crystal, system, functional, remark, isotropic hyperfine coupling constant of ⁶⁷Zn [MHz], Zn-67 anisotropic HFCC A_dip (A∥ = A_iso + 2A_dip) [MHz]
wurtzite ZnO, "sulfur substituting for oxygen neighboring sulfur substituting for oxygen (S_{O}–S_{O}), charge +1, spin 1/2, about Cs symmetry, nucleus: Zn with 2 O at 1.89 Å and 2 S at 2.27 Å, 2.27 Å from the atom with the most spin", PBEsol on HSE06 geometries, this charge is never the stable one; the isotropic part lacks core polarization, -9.40, 2.49